DFT results

According to r2SCAN+rVV10, H2 adsorbed on methylated amorphous SiO2 (a model of SiOCH), with 2.8 Si-CH3 and 1.4 OH per nm², carrying the product of O-H* + Ru(EtCp)2 → O-Ru(EtCp)* + EtCpH (1.45 nm² cell) (remark: one patch of a glass that a learned potential made; the precursor's own reaction is doubtful; the slab may have a lower form) has a supercell dipole moment change due to adsorption, positive when the positive end points to the vacuum of 0.15 e Å, a zero-point energy correction to the adsorption energy of 0.15 eV and a harmonic-limit adsorption entropy at 250 °C, 1 bar of -120 J/(mol K).

At the r2SCAN+rVV10 level, tetrakis(dimethylamido)hafnium adsorbed on a-Si$_3$N$_4$ with 4.3 NH$_2$/nm² and 4.3 NH/nm² (1.16 nm² cell) (remark: one patch of a glass that a learned potential made; the adsorbed molecule has a nearly broken bond; the slab has a lower form) shows a supercell dipole moment change due to adsorption, positive when the positive end points to the vacuum of -0.11 e Å, a zero-point energy correction to the adsorption energy of 0.18 eV and a harmonic-limit adsorption entropy at 250 °C, 1 bar of -301 J/(mol K).

At the r2SCAN+rVV10 level, thiophene adsorbed on amorphous Al2O3 with 7.2 OH per nm² (1.11 nm² cell) (remark: includes a surface proton's move; one patch of a glass that a learned potential made; the slab has a lower form) shows a supercell dipole moment change due to adsorption, positive when the positive end points to the vacuum of 0.01 e Å, a zero-point energy correction to the adsorption energy of 0.04 eV and a harmonic-limit adsorption entropy at 250 °C, 1 bar of -149 J/(mol K).

At the r2SCAN+rVV10 level, thiophene adsorbed on clean Ru(0001) surface (1.01 nm² cell) shows a supercell dipole moment change due to adsorption, positive when the positive end points to the vacuum of 0.51 e Å, an adsorbate-induced work function shift of -0.94 eV, a zero-point energy correction to the adsorption energy of -0.01 eV and a harmonic-limit adsorption entropy at 250 °C, 1 bar of -194 J/(mol K).